optB88-vdW run on CaZnO2 (I41/amd) finished: ΔHf = -2.6 eV per atom
PBE+D3(BJ) run on Al₄Se₃Te₃ (P2/m) finished: ΔHf = -0.5 eV per atom
GGA-PBEsol run on Mo₃O₁₂W, 2D sheet finished: ΔHf = -2.0 eV per atom
rVV10 run on Mo₃Te₈W (P6̄m2) finished: ΔHf = -0.1 eV per atom
r²SCAN+D3(BJ) run on Mo₂Re₂S₃Te₅ (Pm) finished: ΔHf = -0.4 eV per atom
r2SCAN meta-GGA run on GeO₈SiW₂ (I4̄) finished: ΔHf = -1.9 eV per atom
PW91 run on CdI₂Mg₃N₂ (Cmm2) (remark: doubtful: it includes the strain energy of another functional's geometry) finished: ΔHf = -0.5 eV per atom
WC run on SbSe₅Ta (I4mm) finished: ΔHf = 0.1 eV per atom
vdW-DF-cx run on PtPdGeSi (Pm) (remark: doubtful: it includes the strain energy of another functional's geometry) finished: ΔHf = -0.5 eV per atom
PW91 run on gamma-calcium sulfate (P6₂22) (remark: doubtful: it includes the strain energy of another functional's geometry) finished: ΔHf = -2.3 eV per atom [lab value: formation enthalpy = -340.4 kcal/mol (α, soluble)]
PBE+D3 run on GaIn₂N₃ (P3m1) finished: ΔHf = -0.1 eV per atom
GGA-PBEsol run on Zn2SSe (Cm) finished: ΔHf = -0.7 eV per atom
GGA-PBE run on Al₂InSb₃ (I4̄m2) (remark: doubtful: it includes the strain energy of another functional's geometry) finished: ΔHf = -0.1 eV per atom
PET-MAD-S 1.6 (machine-learned potential) run on WSnS4 (P3m1) (remark: doubtful: it includes the strain energy of another functional's geometry) finished: ΔHf = -0.5 eV per atom
r²SCAN+rVV10 run on B₄Nb₂ScV (P1), P1 order with 59% unlike pairs finished: ΔHf = -0.7 eV per atom
TPSS run on Al₃AsB₃N₅ (P3m1) (remark: doubtful: it includes the strain energy of another functional's geometry) finished: ΔHf = -0.2 eV per atom
GGA-PBE run on C₂Cr₂TiV (P4mm) (remark: doubtful: it includes the strain energy of another functional's geometry) finished: ΔHf = -0.5 eV per atom
DFT-LDA run on AsIn₃P₂ (P3m1) finished: ΔHf = -0.2 eV per atom
GGA-PBEsol run on Al₅Co₂MnNiPt (Pm) finished: ΔHf = -0.6 eV per atom
WC run on CN₂NbV₂ (Immm) (remark: doubtful: it includes the strain energy of another functional's geometry) finished: ΔHf = -1.1 eV per atom
GGA-PBEsol run on B2AsSb (Pmm2) finished: ΔHf = 0.2 eV per atom
DFT-LDA run on In3Al5Sb8 (P3m1) (remark: doubtful: it includes the strain energy of another functional's geometry) finished: ΔHf = -0.1 eV per atom
WC run on B20 iron monosilicide finished: ΔHf = -0.6 eV per atom [lab value: formation enthalpy = -80.6 kJ/mol (298 K)]
DFT-LDA run on Fe5Co3Mn2 (P4/mmm) finished: ΔHf = 0.1 eV per atom